Simulation summary

When the reaction Rh(EtCp)(chd)* → Rh(cyclo[CH2CHCHCHCHCH])(EtCp)* + H* on Rh(111) precovered with 7.6 O per nm² (1.57 nm² cell, chd: 1,3-cyclohexadiene) is calculated with harmonic transition-state theory on RPBE//rev-vdW-DF2 (remark: the layer rearranges into a lower form than its reference; includes a transfer of charge that depends on the cell, and is probably overstated; the layer has a lower arrangement that the search missed; counts from the reactant's rearranged layer; the top may be too high, as its layer is in a higher form than the reactant's; the search may have missed a lower arrangement of the layer; may be too fast, as any rise to the separated fragments isn't counted), the decadic logarithm of the forward rate coefficient in s⁻¹ at 200 °C is 7.8, the decadic logarithm of the forward rate coefficient in s⁻¹ at 300 °C is 8.6 and the decadic logarithm of the forward rate coefficient in s⁻¹ at 400 °C is 9.2.

We ran harmonic transition-state theory on r2SCAN+rVV10//rev-vdW-DF2 on the reaction Hf(cyclo[CCHCHCHCH])(Cp)* → Hf(Cp)* + cyclo[CCHCHCHCH]* on Hf/N-terminated HfN(100) (remark: the same calculation in rev-vdW-DF2 missed its lab check on barriers; DFT didn't follow the whole path) and found that its decadic logarithm of the forward rate coefficient in s⁻¹ at 200 °C is -3.6, its decadic logarithm of the forward rate coefficient in s⁻¹ at 300 °C is -0.8, its decadic logarithm of the forward rate coefficient in s⁻¹ at 400 °C is 1.2 and its log10 k$_{b}$ (s⁻¹ per site, unit coverages) at 300 °C is 8.2.